Relaxed structures from a DFT study of interstitial Be at the As core of the 30° Shockley partial in GaAs (F-43m)

They can include metastable forms and reference structures, such as a clean host or a free molecule. Learned potentials proposed many of the starting structures, and made any amorphous part.

The defect in the dipole's cell (As288BeGa288, charge -2), relaxed in r2SCAN:
577
Lattice="21.4436 -19.6645 0.9696 20.3312 19.6645 -0.8532 0 0 16.0337" pbc="T T T"
Ga 12.537 6.962 -0.28
As 12.518 9.428 -0.34
Ga 28.737 10.239 -0.31
As 17.208 6.126 -0.174
As 24.165 6.118 -0.156
Ga 26.471 6.939 -0.215
As 19.497 9.387 -0.165
As 26.44 9.389 -0.226
Ga 14.848 10.226 -0.224
Ga 21.813 10.197 -0.167
As 14.861 12.683 -0.202
Ga 24.122 13.46 -0.178
As 21.927 2.844 -0.07
Ga 17.269 3.671 -0.108
Ga 24.229 3.666 -0.099
Ga 19.526 6.933 -0.149
As 21.81 12.649 -0.137
Ga 17.191 13.488 -0.135
As 17.243 15.941 -0.052
As 24.14 15.906 -0.111
Ga 22.038 0.391 0.043
Ga 19.573 16.769 -0.031
As 12.826 -0.429 0.069
Ga 12.938 -2.881 0.232
Ga 26.86 -2.867 0.243
Ga 8.491 0.419 0.163
As 29.298 -6.949 0.421
Ga 10.697 -6.186 0.398
As 10.665 -3.75 0.352
As 31.641 -3.59 0.399
Ga 31.624 -6.072 0.506
As 8.392 -6.993 0.561
Ga 6.121 -2.977 0.592
As 6.243 -0.553 0.669
Ga 33.997 -2.808 0.86
Ga 4.031 0.408 0.891
As 41.184 -0.433 1.102
Ga 38.911 0.412 1.162
As 34.157 -0.365 1.275
As 4.317 2.844 1.258
Ga 6.71 3.582 1.512
Ga 34.496 3.75 1.501
As 6.694 6.072 1.501
As 34.536 6.193 1.525
Ga 9.02 6.934 1.618
Ga 11.343 10.26 1.638
As 32.197 2.992 1.667
Ga 29.919 7.001 1.656
As 29.902 9.438 1.668
As 11.483 2.849 1.778
Ga 13.789 3.688 1.839
Ga 27.687 3.677 1.845
As 13.724 6.148 1.751
As 27.633 6.132 1.78
Ga 23.006 6.935 1.848
Ga 16.045 6.954 1.819
As 16.019 9.411 1.793
As 22.975 9.386 1.834
Ga 18.342 10.217 1.838
Ga 25.285 10.206 1.788
As 25.275 12.653 1.814
As 25.391 2.85 1.91
As 18.45 2.854 1.917
Ga 20.758 3.665 1.922
As 20.696 6.119 1.863
As 18.349 12.673 1.869
Ga 20.671 13.488 1.879
Ga 23.039 16.775 1.926
As 16.281 -0.414 2.05
As 30.04 -0.414 1.952
Ga 18.575 0.401 2.039
Ga 25.521 0.396 2.011
As 20.716 15.943 1.957
As 9.526 -0.486 2.131
As 23.222 -0.43 2.051
Ga 11.763 0.41 2.096
As 18.74 -16.79 2.214
Ga 21.062 -15.969 2.195
As 14.105 -3.693 2.237
As 21.046 -3.694 2.189
Ga 16.398 -2.867 2.181
Ga 23.358 -2.883 2.198
As 21.122 -13.512 2.268
Ga 16.509 -12.668 2.309
Ga 23.449 -12.704 2.297
As 16.51 -10.218 2.322
As 23.464 -10.245 2.312
Ga 18.821 -9.409 2.292
As 18.794 -6.957 2.265
As 25.777 -6.981 2.328
Ga 14.156 -6.144 2.306
Ga 21.107 -6.148 2.263
As 28.052 -3.688 2.292
Ga 9.511 -2.945 2.35
Ga 30.371 -2.826 2.324
Ga 11.882 -9.421 2.411
Ga 25.794 -9.444 2.374
As 11.859 -6.98 2.393
Ga 28.098 -6.146 2.396
Ga 32.165 0.653 2.371
As 30.464 -10.255 2.521
As 32.797 -6.929 2.547
Ga 7.244 -6.173 2.589
As 7.22 -3.733 2.623
Ga 35.139 -6.146 2.761
As 35.188 -3.689 2.843
Ga 37.544 -2.89 2.933
As 2.873 -0.423 2.903
Ga 0.582 0.408 2.997
As 37.777 -0.437 3.148
Ga 35.5 0.367 3.244
As 35.625 2.856 3.456
Ga 33.386 7.011 3.542
As 7.938 2.82 3.582
Ga 10.259 3.665 3.727
Ga 31.093 3.848 3.68
As 10.219 6.131 3.651
As 31.062 6.262 3.662
Ga 12.538 6.967 3.73
As 12.52 9.434 3.669
Ga 28.746 10.233 3.692
As 28.85 2.858 3.836
As 17.216 6.133 3.839
Ga 26.476 6.948 3.79
As 19.505 9.395 3.844
As 26.444 9.397 3.781
Ga 14.849 10.237 3.785
Ga 21.82 10.209 3.843
As 14.858 12.696 3.809
Ga 24.133 13.484 3.835
As 21.927 2.846 3.938
As 14.973 2.864 3.875
Ga 17.282 3.678 3.908
Ga 24.227 3.665 3.908
As 24.171 6.12 3.85
Ga 19.533 6.941 3.862
As 21.82 12.663 3.873
Ga 17.191 13.496 3.877
As 24.158 15.935 3.905
Ga 8.234 0.385 3.956
Ga 22.051 0.392 4.041
Ga 28.914 0.377 3.977
As 17.24 15.95 3.967
Ga 19.573 16.778 3.98
As 12.873 -0.421 4.127
As 19.752 -0.421 4.056
As 26.63 -0.43 4.058
Ga 15.147 0.41 4.055
As 22.219 -16.794 4.188
Ga 17.59 -15.966 4.234
Ga 24.564 -15.977 4.219
As 17.568 -3.686 4.193
As 24.536 -3.707 4.228
Ga 12.949 -2.877 4.239
Ga 19.871 -2.873 4.178
As 17.652 -13.506 4.297
As 24.614 -13.516 4.303
Ga 19.967 -12.692 4.278
As 19.978 -10.234 4.296
Ga 15.353 -9.4 4.332
Ga 22.297 -9.426 4.31
As 15.324 -6.953 4.306
As 22.275 -6.97 4.279
Ga 24.596 -6.163 4.314
Ga 17.629 -6.138 4.264
Ga 26.85 -2.874 4.26
Ga 26.952 -12.711 4.422
As 13.048 -10.215 4.402
As 26.97 -10.244 4.402
As 29.303 -6.937 4.43
Ga 10.702 -6.166 4.405
As 10.666 -3.722 4.361
As 31.656 -3.585 4.404
Ga 29.299 -9.411 4.497
Ga 31.632 -6.067 4.513
As 8.401 -6.989 4.566
Ga 6.127 -2.878 4.695
Ga 34.035 -2.845 4.853
Ga 3.997 0.445 4.936
Ga 32.248 0.651 4.853
As 6.224 -0.445 5.021
As 41.177 -0.422 5.108
Ga 38.884 0.411 5.189
As 34.367 -0.431 5.27
As 4.284 2.886 5.258
Ga 6.66 3.681 5.475
Ga 34.518 3.758 5.475
As 6.671 6.141 5.48
As 34.544 6.199 5.524
As 32.236 2.975 5.629
Ga 9.016 6.935 5.622
Ga 11.34 10.261 5.648
Ga 29.916 7.006 5.692
As 29.904 9.439 5.683
As 11.467 2.841 5.776
Ga 27.679 3.68 5.822
As 13.716 6.142 5.76
As 27.63 6.135 5.787
Ga 16.038 6.951 5.828
As 16.016 9.407 5.799
As 22.976 9.387 5.842
Ga 18.34 10.213 5.846
Ga 25.285 10.207 5.797
As 25.276 12.656 5.823
As 30.241 -0.354 5.948
As 25.385 2.848 5.918
As 18.456 2.855 5.931
Ga 13.775 3.683 5.85
Ga 20.763 3.666 5.934
As 20.699 6.12 5.873
Ga 23.009 6.935 5.855
As 18.349 12.667 5.875
Ga 20.669 13.487 5.887
Ga 23.031 16.78 5.935
As 9.427 -0.447 6.009
Ga 25.482 0.394 6.046
As 20.713 15.941 5.964
As 16.308 -0.416 6.071
As 23.195 -0.435 6.073
Ga 11.685 0.404 6.109
Ga 18.596 0.402 6.053
As 18.733 -16.789 6.223
Ga 21.059 -15.969 6.203
As 14.11 -3.695 6.245
As 21.04 -3.697 6.2
Ga 16.402 -2.869 6.189
Ga 23.352 -2.887 6.21
As 21.122 -13.511 6.276
Ga 16.516 -12.663 6.313
Ga 23.449 -12.699 6.307
As 16.512 -10.214 6.33
As 23.466 -10.239 6.322
Ga 18.822 -9.407 6.301
As 18.792 -6.956 6.275
As 25.785 -6.965 6.34
Ga 14.16 -6.144 6.313
Ga 21.105 -6.15 6.273
As 28.076 -3.665 6.299
Ga 30.4 -2.786 6.324
Ga 11.884 -9.421 6.417
Ga 25.794 -9.427 6.39
As 11.865 -6.982 6.393
Ga 28.109 -6.128 6.405
Ga 9.509 -2.884 6.367
As 30.465 -10.253 6.53
As 32.794 -6.928 6.558
Ga 7.25 -6.184 6.596
As 7.241 -3.748 6.652
Ga 35.133 -6.144 6.78
As 35.172 -3.686 6.876
Ga 37.522 -2.876 6.948
As 2.836 -0.419 6.923
Ga 0.564 0.412 7.009
As 37.695 -0.415 7.181
Ga 7.43 0.332 7.159
Ga 35.405 0.449 7.321
As 7.803 2.792 7.475
As 35.607 2.908 7.474
Ga 33.384 6.994 7.549
Ga 10.182 3.573 7.713
Ga 31.093 3.726 7.666
As 10.179 6.068 7.654
As 31.082 6.176 7.659
Ga 12.503 6.93 7.736
As 12.503 9.406 7.676
Ga 28.743 10.229 7.694
As 28.821 2.88 7.835
As 17.21 6.128 7.846
Ga 26.471 6.938 7.799
As 26.443 9.387 7.787
Ga 14.835 10.214 7.793
As 14.853 12.674 7.814
Ga 24.125 13.479 7.842
Ga 28.996 0.436 7.911
As 21.929 2.843 7.95
As 14.961 2.854 7.88
Ga 17.27 3.672 7.915
Ga 24.23 3.665 7.918
As 24.167 6.117 7.86
Ga 19.527 6.936 7.87
As 19.499 9.39 7.853
Ga 21.815 10.204 7.851
As 21.813 12.657 7.881
Ga 17.183 13.483 7.88
As 24.151 15.929 7.914
As 26.697 -0.418 8.035
As 17.234 15.938 7.962
Ga 19.561 16.768 7.981
As 12.847 -0.426 8.122
As 19.742 -0.425 8.081
Ga 15.121 0.399 8.05
Ga 22.038 0.389 8.064
As 22.207 -16.792 8.198
Ga 17.592 -15.958 8.247
Ga 24.548 -15.972 8.233
As 17.562 -3.689 8.207
As 24.544 -3.702 8.237
Ga 12.934 -2.88 8.238
Ga 19.866 -2.877 8.19
As 17.651 -13.5 8.308
As 24.609 -13.513 8.317
Ga 19.968 -12.69 8.288
As 19.98 -10.233 8.306
Ga 15.347 -9.405 8.341
Ga 22.3 -9.426 8.322
As 15.318 -6.956 8.319
As 22.278 -6.968 8.289
Ga 24.601 -6.161 8.328
Ga 17.623 -6.141 8.276
Ga 26.86 -2.867 8.262
Ga 26.947 -12.71 8.438
As 13.042 -10.225 8.411
As 26.967 -10.244 8.416
As 29.299 -6.939 8.44
Ga 10.708 -6.168 8.399
As 10.662 -3.736 8.365
As 31.642 -3.586 8.416
Ga 29.296 -9.414 8.506
Ga 31.626 -6.068 8.524
As 8.411 -7.009 8.561
Ga 6.128 -2.896 8.707
Ga 33.998 -2.805 8.876
Ga 3.956 0.394 8.975
As 6.201 -0.461 9.059
As 41.162 -0.432 9.1
Ga 38.896 0.413 9.167
As 34.16 -0.362 9.287
As 4.247 2.847 9.269
Ga 6.62 3.622 9.449
Ga 34.497 3.753 9.518
As 6.665 6.096 9.484
As 34.535 6.196 9.542
Ga 9.003 6.913 9.623
As 32.197 2.995 9.684
Ga 29.922 6.993 9.668
As 29.905 9.427 9.675
Ga 11.334 10.249 9.654
As 9.422 -0.593 9.771
As 11.427 2.777 9.767
Ga 13.732 3.652 9.844
As 13.696 6.117 9.763
As 27.634 6.13 9.795
Ga 16.021 6.934 9.834
As 16.003 9.393 9.809
As 22.968 9.375 9.849
Ga 25.278 10.191 9.8
As 25.267 12.633 9.824
As 18.447 2.849 9.937
As 25.392 2.848 9.927
Ga 20.755 3.66 9.941
Ga 27.687 3.675 9.861
As 20.692 6.112 9.88
Ga 23.002 6.926 9.864
Ga 18.327 10.203 9.853
As 18.333 12.659 9.884
Ga 20.653 13.474 9.893
Ga 22.999 16.758 9.937
As 30.041 -0.413 9.969
Ga 25.521 0.395 10.03
As 20.685 15.927 9.971
As 16.268 -0.418 10.086
As 23.223 -0.433 10.071
Ga 11.599 0.319 10.111
Ga 18.565 0.397 10.067
As 18.736 -16.79 10.231
Ga 21.058 -15.966 10.215
As 21.044 -3.697 10.208
Ga 16.388 -2.87 10.2
Ga 23.356 -2.885 10.218
As 21.122 -13.511 10.288
Ga 16.51 -12.667 10.326
Ga 23.451 -12.706 10.324
As 16.508 -10.217 10.34
As 23.465 -10.247 10.337
Ga 18.82 -9.41 10.311
As 18.792 -6.957 10.284
Ga 21.106 -6.15 10.282
Ga 14.151 -6.139 10.324
As 14.095 -3.691 10.255
As 28.052 -3.688 10.311
Ga 30.371 -2.826 10.342
Ga 11.88 -9.415 10.424
Ga 25.795 -9.448 10.412
As 11.855 -6.973 10.406
As 25.778 -6.984 10.356
Ga 28.097 -6.145 10.418
Ga 9.538 -2.897 10.41
Ga 32.167 0.654 10.387
As 30.459 -10.27 10.535
As 32.793 -6.938 10.564
Ga 7.25 -6.237 10.584
As 7.273 -3.823 10.619
Ga 35.133 -6.152 10.778
As 35.182 -3.694 10.859
Ga 37.537 -2.892 10.949
As 2.74 -0.439 10.93
Ga 0.488 0.41 11.023
Ga 7.613 0.293 11.052
As 37.772 -0.439 11.161
Ga 35.497 0.367 11.258
As 7.826 2.746 11.452
As 35.623 2.856 11.473
Ga 33.383 7.014 11.56
Ga 10.184 3.571 11.699
Ga 31.093 3.85 11.699
As 10.178 6.062 11.657
As 31.06 6.265 11.682
Ga 12.502 6.925 11.741
As 12.501 9.401 11.684
Ga 28.75 10.201 11.703
Ga 26.473 6.939 11.805
As 26.441 9.384 11.794
Ga 14.831 10.215 11.802
As 14.845 12.679 11.825
Ga 24.103 13.433 11.844
As 14.942 2.847 11.879
As 28.85 2.859 11.854
Ga 17.258 3.662 11.919
Ga 24.226 3.66 11.925
As 17.2 6.117 11.851
As 24.169 6.113 11.866
Ga 19.518 6.924 11.876
As 19.488 9.376 11.859
Ga 21.803 10.183 11.857
As 21.793 12.631 11.885
Ga 17.177 13.483 11.894
As 24.103 15.871 11.91
Ga 28.915 0.378 11.995
As 21.925 2.842 11.955
As 17.223 15.939 11.984
Ga 19.552 16.766 11.997
As 12.79 -0.437 12.142
As 19.75 -0.424 12.076
As 26.632 -0.43 12.076
Ga 15.079 0.395 12.075
Ga 22.049 0.389 12.06
As 22.197 -16.8 12.215
As 17.563 -3.688 12.212
As 24.536 -3.71 12.248
Ga 19.867 -2.876 12.196
Ga 17.589 -15.966 12.253
Ga 24.551 -15.997 12.252
As 17.651 -13.506 12.316
As 24.611 -13.536 12.336
Ga 19.966 -12.693 12.298
As 19.977 -10.236 12.315
Ga 15.349 -9.398 12.35
Ga 22.297 -9.429 12.333
As 15.318 -6.951 12.325
As 22.275 -6.972 12.299
Ga 24.596 -6.166 12.338
Ga 17.624 -6.139 12.283
Ga 12.928 -2.886 12.262
Ga 26.85 -2.875 12.279
As 26.974 -10.288 12.435
As 13.042 -10.21 12.42
As 29.301 -6.95 12.447
Ga 10.699 -6.179 12.428
As 10.66 -3.747 12.404
As 31.655 -3.591 12.421
Ga 26.963 -12.772 12.465
Ga 29.295 -9.429 12.515
Ga 31.628 -6.075 12.53
As 8.407 -7.034 12.567
Ga 6.08 -3.041 12.608
As 6.097 -0.613 12.714
Ga 34.034 -2.847 12.871
Ga 3.909 0.359 12.938
Ga 32.25 0.65 12.871
As 41.132 -0.433 13.142
Ga 38.853 0.409 13.218
As 34.369 -0.433 13.288
As 4.271 2.796 13.284
Ga 6.675 3.484 13.48
Ga 34.516 3.758 13.492
As 6.694 6.002 13.522
As 34.541 6.199 13.541
As 32.234 2.975 13.648
Ga 9.01 6.899 13.632
Ga 29.914 7.007 13.715
As 29.899 9.439 13.71
Ga 11.333 10.246 13.661
As 11.418 2.813 13.782
Ga 27.679 3.681 13.84
As 13.699 6.12 13.771
As 27.628 6.135 13.806
Ga 16.024 6.934 13.84
As 16.006 9.393 13.815
Ga 25.277 10.186 13.811
As 25.262 12.628 13.833
As 18.447 2.85 13.94
As 25.385 2.848 13.935
Ga 13.742 3.654 13.85
Ga 20.755 3.66 13.948
As 20.692 6.112 13.887
Ga 23.003 6.924 13.87
As 22.967 9.373 13.857
Ga 18.331 10.2 13.861
As 18.339 12.656 13.891
Ga 20.659 13.471 13.902
Ga 23.015 16.747 13.948
As 9.254 -0.512 14.008
As 30.242 -0.356 13.964
As 20.697 15.925 13.977
As 16.288 -0.42 14.076
As 23.197 -0.434 14.088
Ga 11.556 0.364 14.117
Ga 18.581 0.398 14.064
Ga 25.484 0.395 14.062
As 18.727 -16.792 14.246
Ga 21.054 -15.971 14.23
As 21.04 -3.697 14.215
Ga 16.396 -2.872 14.209
Ga 23.351 -2.886 14.226
As 21.12 -13.514 14.299
Ga 16.513 -12.664 14.33
Ga 23.45 -12.71 14.333
As 16.509 -10.215 14.346
As 23.467 -10.248 14.344
Ga 18.819 -9.408 14.319
As 18.79 -6.957 14.291
Ga 14.155 -6.145 14.334
Ga 21.103 -6.15 14.29
As 14.103 -3.697 14.266
As 28.076 -3.671 14.315
Ga 30.399 -2.789 14.34
Ga 25.801 -9.45 14.414
Ga 11.881 -9.423 14.441
As 11.86 -6.985 14.421
As 25.787 -6.982 14.359
Ga 28.108 -6.135 14.421
Ga 9.506 -2.903 14.413
As 30.457 -10.281 14.543
As 32.789 -6.94 14.574
Ga 7.246 -6.249 14.586
As 7.24 -3.831 14.6
Be 6.951 -0.536 14.627
Ga 35.129 -6.151 14.797
As 35.168 -3.691 14.894
Ga 37.519 -2.88 14.97
As 2.802 -0.453 14.952
Ga 0.543 0.404 15.025
As 37.69 -0.42 15.216
Ga 35.401 0.447 15.346
As 35.604 2.906 15.492
As 7.966 2.781 15.618
Ga 33.383 6.991 15.567
Ga 31.092 3.727 15.685
As 10.217 6.13 15.678
As 31.08 6.177 15.682
Ga 10.272 3.671 15.753
Ga 28.997 0.435 15.927
As 14.955 2.857 15.887
As 28.82 2.88 15.852
As 19.743 -0.424 16.087
As 26.698 -0.418 16.051
Ga 15.112 0.403 16.053
As 22.217 -16.802 16.22
As 17.565 -3.69 16.221
Ga 19.868 -2.876 16.205
Ga 17.588 -15.96 16.267
Ga 24.572 -16.001 16.256
As 17.648 -13.501 16.325
As 24.618 -13.539 16.337
Ga 19.964 -12.69 16.306
As 19.978 -10.233 16.322
Ga 22.297 -9.424 16.336
As 15.319 -6.959 16.335
As 22.278 -6.967 16.303
Ga 24.6 -6.159 16.338
Ga 17.624 -6.142 16.292
As 24.543 -3.701 16.25
As 26.977 -10.289 16.433
As 13.042 -10.229 16.431
Ga 15.347 -9.408 16.359
Ga 26.97 -12.774 16.46
Ga 29.296 -9.427 16.519
